Calculated properties

Q: What does HSE06 give for tetragonal RhCoBa₂O₆ (space group I4/mmm, No. 139)?
A: The sizes of the largest moments within atomic spheres (Co) is 2.97 μB, the sizes of the largest moments within atomic spheres (Rh) is 1.01 μB and the sizes of the largest moments within atomic spheres (O) is 0.28 μB.

Task: estimate the HSE06 result for Rb2MnCl4F2 (space group I4/mmm).
Answer: sizes of the largest moments within atomic spheres (Mn) 2.70 μB